DFT results

DD-PBE0 predicts that vacant O site in low-density amorphous InGaZnO4 (mass density 5.53 g/cm³) (sample mean, EF at the conduction-band edge, referenced to ½O2) (remark: a learned potential made the glass; not checked against measurements) has a formation energy of the most stable site plus percolation barrier for migration, charge +2 of 4.93 eV.
DFT (r2SCAN) gives O vacancy in a-Ga2O3 (N = 180 atoms, sample 5, EF − E_CBM = 0, with respect to ½O2) (remark: a learned potential made the glass; not checked against measurements) a formation energy of the most stable site plus percolation barrier for migration, charge +2 of 4.95 eV.
DD-PBE0 predicts that an O vacancy in amorphous Ga-Zn oxide (Ga:Zn = 1:1) (162-atom sample no. 7, Fermi level at the conduction band minimum, against ½O2) (remark: a learned potential made the glass; not checked against measurements) has a formation energy of the most stable site plus percolation barrier for migration, charge +2 of 6.25 eV.
DFT (r2SCAN) gives amorphous indium gallium zinc oxide (In:Ga:Zn = 1:1:2 in atomic ratio) with interstitial hydrogen (N = 162 atoms, sample 2, EF − E_CBM = 0, with respect to ½H2) (remark: a learned potential made the glass; the activation energy is too high, to judge by measurements) a formation energy of the most stable site plus percolation barrier for migration, charge +1 of 0.03 eV.
HISS gives oxygen vacancy (V_O) in amorphous indium gallium zinc oxide with In:Ga:Zn = 4:1:1 (N = 174 atoms, sample 7, EF − E_CBM = 0, with respect to ½O2) (remark: a learned potential made the glass; not checked against measurements) a formation energy of the most stable site plus percolation barrier for migration, charge +2 of 4.11 eV.
DFT (r2SCAN) gives V_O in amorphous In-Zn-O (In:Zn = 1:5 at. ratio) (N = 150 atoms, sample 5, EF − E_CBM = 0, with respect to ½O2) (remark: a learned potential made the glass; not checked against measurements) a formation energy of the most stable site plus percolation barrier for migration, charge +2 of 3.21 eV.
HISS gives interstitial H in amorphous In-Ga-Zn oxide (In:Ga:Zn = 2:2:1) (168-atom sample no. 5, Fermi level at the conduction band minimum, against ½H2) (remark: a learned potential made the glass; the activation energy is too high, to judge by measurements) a formation energy of the most stable site plus percolation barrier for migration, charge +1 of 0.53 eV.
HISS gives V_O in amorphous In-Zn-O (In:Zn = 5:1 at. ratio) (N = 174 atoms, sample 4, EF − E_CBM = 0, with respect to ½O2) (remark: a learned potential made the glass; not checked against measurements; corrected for the glass's own relaxation) a formation energy of the most stable site plus percolation barrier for migration, charge +2 of 3.37 eV.
HSE06 (relaxed in HSE06) gives amorphous indium gallium zinc oxide (In:Ga:Zn = 1:3:2 in atomic ratio) with interstitial hydrogen (N = 168 atoms, sample 5, EF − E_CBM = 0, with respect to ½H2) (remark: a learned potential made the glass; the activation energy is too high, to judge by measurements) a formation energy of the most stable site plus percolation barrier for migration, charge +1 of 0.69 eV.
DFT (r2SCAN) predicts that interstitial H in amorphous In-Ga oxide (In:Ga = 2:1) (180-atom sample no. 2, Fermi level at the conduction band minimum, against ½H2) (remark: a learned potential made the glass; the activation energy is too high, to judge by measurements) has a formation energy of the most stable site plus percolation barrier for migration, charge +1 of 0.00 eV.
HISS predicts that interstitial H in amorphous Ga-Zn-O with an Ga/Zn atomic ratio of 1/5 (N = 150 atoms, sample 5, EF − E_CBM = 0, with respect to ½H2) (remark: a learned potential made the glass; the activation energy is too high, to judge by measurements) has a formation energy of the most stable site plus percolation barrier for migration, charge +1 of 0.89 eV.
HSE06 (relaxed in HSE06) predicts that interstitial H in amorphous In-Ga-Zn oxide (In:Ga:Zn = 2:1:3) (162-atom sample no. 1, Fermi level at the conduction band minimum, against ½H2) (remark: a learned potential made the glass; the activation energy is too high, to judge by measurements) has a formation energy of the most stable site plus percolation barrier for migration, charge +1 of 0.13 eV.
hybrid DFT (HSE06) gives amorphous indium gallium zinc oxide (In:Ga:Zn = 2:3:1 in atomic ratio) with interstitial hydrogen (N = 174 atoms, sample 2, EF − E_CBM = 0, with respect to ½H2) (remark: a learned potential made the glass; the activation energy is too high, to judge by measurements) a formation energy of the most stable site plus percolation barrier for migration, charge +1 of 0.15 eV.
hybrid DFT (HSE06) predicts that V_O in amorphous In-Zn-O (In:Zn = 1:1 at. ratio) (N = 162 atoms, sample 5, EF − E_CBM = 0, with respect to ½O2) (remark: a learned potential made the glass; not checked against measurements; corrected for the glass's own relaxation) has a formation energy of the most stable site plus percolation barrier for migration, charge +2 of 2.77 eV.
HSE06 (relaxed in HSE06) predicts that interstitial H in amorphous In-W-O with an In/W atomic ratio of 14/1 (N = 156 atoms, sample 1, EF − E_CBM = 0, with respect to ½H2) (remark: a learned potential made the glass; the activation energy is too high, to judge by measurements) has a formation energy of the most stable site plus percolation barrier for migration, charge +1 of -0.04 eV.
DFT (r2SCAN) predicts that amorphous indium gallium zinc oxide (In:Ga:Zn = 4:2:3 in atomic ratio) with interstitial hydrogen (N = 168 atoms, sample 5, EF − E_CBM = 0, with respect to ½H2) (remark: a learned potential made the glass; the activation energy is too high, to judge by measurements) has a formation energy of the most stable site plus percolation barrier for migration, charge +1 of 0.03 eV.
hybrid DFT (HSE06) gives V_O in amorphous In-Zn-O (In:Zn = 1:3 at. ratio) (N = 153 atoms, sample 7, EF − E_CBM = 0, with respect to ½O2) (remark: a learned potential made the glass; not checked against measurements; corrected for the glass's own relaxation) a formation energy of the most stable site plus percolation barrier for migration, charge +2 of 2.40 eV.
hybrid DFT (HSE06) predicts that interstitial H in amorphous In-Ga-O with an In/Ga atomic ratio of 1/2 (N = 180 atoms, sample 7, EF − E_CBM = 0, with respect to ½H2) (remark: a learned potential made the glass; the activation energy is too high, to judge by measurements) has a formation energy of the most stable site plus percolation barrier for migration, charge +1 of 0.49 eV.
HSE06 (relaxed in HSE06) predicts that amorphous indium gallium zinc oxide (In:Ga:Zn = 5:1:3 in atomic ratio) with interstitial hydrogen (N = 168 atoms, sample 4, EF − E_CBM = 0, with respect to ½H2) (remark: a learned potential made the glass; the activation energy is too high, to judge by measurements) has a formation energy of the most stable site plus percolation barrier for migration, charge +1 of 0.13 eV.
DFT (r2SCAN) predicts that amorphous indium gallium zinc oxide (In:Ga:Zn = 2:1:2 in atomic ratio) with interstitial hydrogen (N = 161 atoms, sample 5, EF − E_CBM = 0, with respect to ½H2) (remark: a learned potential made the glass; the activation energy is too high, to judge by measurements) has a formation energy of the most stable site plus percolation barrier for migration, charge +1 of -0.08 eV.
HISS predicts that V_O in amorphous In-Ga-O (In:Ga = 1:1 at. ratio) (N = 180 atoms, sample 6, EF − E_CBM = 0, with respect to ½O2) (remark: a learned potential made the glass; not checked against measurements) has a formation energy of the most stable site plus percolation barrier for migration, charge +2 of 4.25 eV.
hybrid DFT (HSE06) predicts that amorphous indium gallium zinc oxide (In:Ga:Zn = 3:1:1 in atomic ratio) with interstitial hydrogen (N = 168 atoms, sample 8, EF − E_CBM = 0, with respect to ½H2) (remark: a learned potential made the glass; the activation energy is too high, to judge by measurements) has a formation energy of the most stable site plus percolation barrier for migration, charge +1 of 0.02 eV.
DFT (r2SCAN) gives oxygen vacancy (V_O) in amorphous indium gallium zinc oxide with In:Ga:Zn = 10:1:1 (N = 177 atoms, sample 7, EF − E_CBM = 0, with respect to ½O2) (remark: a learned potential made the glass; not checked against measurements; the highest saddle's energy is only estimated; corrected for the glass's own relaxation) a formation energy of the most stable site plus percolation barrier for migration, charge +2 of 2.29 eV.
HSE06 (relaxed in HSE06) predicts that an O vacancy in amorphous In-Ga-Zn oxide (In:Ga:Zn = 1:3:6) (mean over samples, Fermi level at the conduction band minimum, against ½O2) (remark: a learned potential made the glass; not checked against measurements) has a formation energy of the most stable site plus percolation barrier for migration, charge +2 of 4.21 eV.
HSE06 (relaxed in HSE06) gives amorphous indium gallium zinc oxide (In:Ga:Zn = 1:4:1 in atomic ratio) with interstitial hydrogen (sample mean, EF at the conduction-band edge, referenced to ½H2) (remark: a learned potential made the glass; the activation energy is too high, to judge by measurements) a formation energy of the most stable site plus percolation barrier for migration, charge +1 of 0.80 eV.
DD-PBE0 predicts that oxygen vacancy (V_O) in amorphous indium gallium zinc oxide with In:Ga:Zn = 3:2:1 (N = 174 atoms, sample 1, EF − E_CBM = 0, with respect to ½O2) (remark: a learned potential made the glass; not checked against measurements; the highest saddle's energy is only estimated) has a formation energy of the most stable site plus percolation barrier for migration, charge +2 of 4.35 eV.
hybrid DFT (HSE06) gives interstitial H in amorphous In-Ga-O with an In/Ga atomic ratio of 3/1 (N = 180 atoms, sample 5, EF − E_CBM = 0, with respect to ½H2) (remark: a learned potential made the glass; the activation energy is too high, to judge by measurements) a formation energy of the most stable site plus percolation barrier for migration, charge +1 of 0.13 eV.
hybrid DFT (HSE06) predicts that interstitial H in amorphous In2O3 (180-atom sample no. 4, Fermi level at the conduction band minimum, against ½H2) (remark: a learned potential made the glass; the activation energy is too high, to judge by measurements) has a formation energy of the most stable site plus percolation barrier for migration, charge +1 of -0.35 eV.
DD-PBE0 predicts that amorphous indium gallium zinc oxide (In:Ga:Zn = 1:2:1 in atomic ratio) with interstitial hydrogen (sample mean, EF at the conduction-band edge, referenced to ½H2) (remark: a learned potential made the glass; the activation energy is too high, to judge by measurements) has a formation energy of the most stable site plus percolation barrier for migration, charge +1 of 0.95 eV.
DD-PBE0 gives V_O in amorphous In-Ga-O (In:Ga = 1:5 at. ratio) (N = 180 atoms, sample 3, EF − E_CBM = 0, with respect to ½O2) (remark: a learned potential made the glass; not checked against measurements; corrected for the glass's own relaxation) a formation energy of the most stable site plus percolation barrier for migration, charge +2 of 5.48 eV.
hybrid DFT (HSE06) gives interstitial H in amorphous Ga-Zn-O with an Ga/Zn atomic ratio of 1/2 (N = 156 atoms, sample 5, EF − E_CBM = 0, with respect to ½H2) (remark: a learned potential made the glass; the activation energy is too high, to judge by measurements) a formation energy of the most stable site plus percolation barrier for migration, charge +1 of 0.87 eV.
HISS gives interstitial H in amorphous Ga-Zn-O with an Ga/Zn atomic ratio of 2/1 (N = 168 atoms, sample 3, EF − E_CBM = 0, with respect to ½H2) (remark: a learned potential made the glass; the activation energy is too high, to judge by measurements) a formation energy of the most stable site plus percolation barrier for migration, charge +1 of 1.36 eV.